C₈HfMo₄Ti₃ [P2/m], neutral antisite Hf on the Ti sublattice (site 2 of 2), 32-atom cell
functional: r²SCAN-L
near-Fermi-level density of states (DOS, window half-width ≈ 0.4 eV): 0.337 states/eV per atom

Ag₄Al₃La₂Zn [C222], Ge replacing Al (4-fold site), 1 in 9
functional: optB88-vdW
near-Fermi-level density of states (DOS, window half-width ≈ 0.4 eV): 0.629 states/eV per atom

AgPd₁₂Y₃ [P4/mmm], neutral Pd vacancy (site 1 of 5), 32-atom cell
functional: r2SCAN
near-Fermi-level density of states (DOS, window half-width ≈ 0.4 eV): 0.607 states/eV per atom

Hf4TiCN4 [I4/m]
functional: HSEsol
near-Fermi-level density of states (DOS, window half-width ≈ 0.4 eV): 0.276 states/eV per atom

Al₃CuGe₂In₃ [P6̄2m]
functional: HSE06
near-Fermi-level density of states (DOS, window half-width ≈ 0.4 eV): 0.340 states/eV per atom

CoGe₂Ir₂PtSi₆ [Pm]
functional: vdW-DF
near-Fermi-level density of states (DOS, window half-width ≈ 0.4 eV): 0.293 states/eV per atom

MoNb₇ [P4/mmm], neutral Nb vacancy (site 3 of 4), 32-atom cell
functional: r²SCAN+SOC
near-Fermi-level density of states (DOS, window half-width ≈ 0.4 eV): 1.174 states/eV per atom

Al₃IrTi₂ [P6₃/mmc], Ag replacing Ir, 1 in 6
functional: PBEsol
near-Fermi-level density of states (DOS, window half-width ≈ 0.4 eV): 0.941 states/eV per atom
spin polarization near the Fermi level: -0.77 %
maximum local spin moment: 0.298 μB

MoIrCo2 [P4/mmm], Rh substituting for Ir, 1 in 8
functional: PBEsol
near-Fermi-level density of states (DOS, window half-width ≈ 0.4 eV): 1.000 states/eV per atom
spin polarization near the Fermi level: 2.76 %
total spin moment ms of the cell: 4.864 μB
maximum local spin moment: 0.375 μB

Ge2Si13C [Cm], neutral Si vacancy (site 2 of 13), 32-atom cell
functional: r2SCAN
near-Fermi-level density of states (DOS, window half-width ≈ 0.4 eV): 0.139 states/eV per atom

BaMg2Ag4 [I4/mmm], neutral H interstitial, 28-atom cell
functional: mBEEF
near-Fermi-level density of states (DOS, window half-width ≈ 0.4 eV): 0.355 states/eV per atom

ScPd5Te [P4/mmm], P substituting for Te, 1 in 4
functional: HSE06
near-Fermi-level density of states (DOS, window half-width ≈ 0.4 eV): 0.241 states/eV per atom

Hf₂N₆Ti₃Zr [Cm], Bi replacing Ti (site 3 of 3), 16.7% Bi
functional: HSE12s
remark: doubtful: the cells may differ in a second way, such as a distortion that only some of them made, so their differences needn't come from the stated change
near-Fermi-level density of states (DOS, window half-width ≈ 0.4 eV): 0.186 states/eV per atom

Ge₃PS₄Y₈ [R3̄m], neutral S vacancy (site 1 of 2), 32-atom cell
functional: TM
near-Fermi-level density of states (DOS, window half-width ≈ 0.4 eV): 0.300 states/eV per atom

HfZrAsP [P-6m2], S substituting for P, 1 in 8
functional: r2SCAN
near-Fermi-level density of states (DOS, window half-width ≈ 0.4 eV): 0.279 states/eV per atom

GeIn₄S₃ [I4/mmm]
functional: PBEsol
remark: doubtful
near-Fermi-level density of states (DOS, window half-width ≈ 0.4 eV): 0.253 states/eV per atom

Pd₃S [Cmcm], Bi replacing Pd (9-fold site), 1 in 24
functional: r²SCAN+SOC
near-Fermi-level density of states (DOS, window half-width ≈ 0.4 eV): 0.514 states/eV per atom

CIrPdY₂ [P4/mmm], neutral Pd vacancy, 40-atom cell
functional: HSE06
near-Fermi-level density of states (DOS, window half-width ≈ 0.4 eV): 0.340 states/eV per atom

Ni3Ag6InSb [Cm]
functional: BEEF-vdW
near-Fermi-level density of states (DOS, window half-width ≈ 0.4 eV): 0.493 states/eV per atom

Co₇Si₂Y₃ [C2/m], Al replacing Si, 1 in 6
functional: r2SCAN
near-Fermi-level density of states (DOS, window half-width ≈ 0.4 eV): 0.715 states/eV per atom
spin polarization near the Fermi level: -32.95 %
total spin moment ms of the cell: 20.38 μB
maximum local spin moment: 1.821 μB

Ag₅Cu [P4/mmm], neutral Cu vacancy, 24-atom cell
functional: r2SCAN
near-Fermi-level density of states (DOS, window half-width ≈ 0.4 eV): 0.269 states/eV per atom

GdV6Sn6 [P6/mmm]
functional: r2SCAN
near-Fermi-level density of states (DOS, window half-width ≈ 0.4 eV): 0.568 states/eV per atom
spin polarization near the Fermi level: -4.69 %
maximum local spin moment: 7.170 μB

AlCu₂Ti [Fm3̄m]
functional: HSEsol
near-Fermi-level density of states (DOS, window half-width ≈ 0.4 eV): 0.313 states/eV per atom

CaLa4Te5 [I4/mmm], neutral La vacancy (site 1 of 2), 50-atom cell
functional: HSE06
near-Fermi-level density of states (DOS, window half-width ≈ 0.4 eV): 0.391 states/eV per atom

Ca₃Cu₂Sb₄Zn₂ [P3̄m1], neutral antisite Zn on the Cu sublattice, 44-atom cell
functional: TASK
near-Fermi-level density of states (DOS, window half-width ≈ 0.4 eV): 0.189 states/eV per atom

Pd₁₃Rh₂ [P1̄]
functional: HISS
near-Fermi-level density of states (DOS, window half-width ≈ 0.4 eV): 0.472 states/eV per atom
spin polarization near the Fermi level: -67.31 %

N₂TiZr₂ [C2/m]
functional: r²SCAN+rVV10
near-Fermi-level density of states (DOS, window half-width ≈ 0.4 eV): 0.413 states/eV per atom

RhPdCu6 [P4/mmm]
functional: PBEsol
near-Fermi-level density of states (DOS, window half-width ≈ 0.4 eV): 0.698 states/eV per atom

AsGaS₂Y₄ [P2/m], neutral antisite Ga on the S sublattice (site 1 of 2), 32-atom cell
functional: r²SCAN+D3(BJ)
near-Fermi-level density of states (DOS, window half-width ≈ 0.4 eV): 0.381 states/eV per atom

B₂CoLaRu [I4̄m2]
functional: r2SCAN
near-Fermi-level density of states (DOS, window half-width ≈ 0.4 eV): 0.423 states/eV per atom

As₃Ga₃Ti₁₀ [P6̄2m], neutral antisite Ga on the Ti sublattice (next to 3 As, 3 Ga and 2 Ti), 48-atom cell
functional: r²SCAN+SOC
near-Fermi-level density of states (DOS, window half-width ≈ 0.4 eV): 0.701 states/eV per atom

SeZn₄Zr₃ [I4/mcm], S replacing Se, 1 in 4
functional: r2SCAN
near-Fermi-level density of states (DOS, window half-width ≈ 0.4 eV): 0.471 states/eV per atom